Computed values

Co₄NiSi₁₀ (R3̄m) (+0.8% (101̄0) biaxial strain) was studied in GFN1-xTB (tight binding), where its volume equals 14.0 Å³ per atom.

Within HSE06@PBE, a free-standing 2D crystal of BiSbSeTe₂ (uniaxially strained by +3% along a shortest lattice vector, transverse dimensions unchanged) is found to have a calculated band gap of 1.00 eV.